Calculated properties

Formula & System & Theory & Remark & Isotropic ²⁷Al hyperfine coupling a [MHz] & Axial ²⁷Al hyperfine coupling b (A∥ = a + 2b) [MHz] \\
\hline
α-aluminium oxide & Cu(i) center, charge +2, spin 1/2, about Ci symmetry, nucleus: Al with 6 O at 1.82 to 2.07 Å, 3.7 Å from the atom with the most spin, mean of 4 alike & PBEsol on HSE06 geometries & the isotropic part lacks core polarization & 2.90 & 0.85 \\
wurtzite aluminium nitride & Si(Al) center, charge 0, spin 1/2, about Cs symmetry, nucleus: Al with 4 N at 1.88 to 1.90 Å, 3.15 Å from the atom with the most spin & DD-PBE0 on HSE06 geometries & this charge is never the stable one; the isotropic part lacks core polarization & 70.1 & 2.54 \\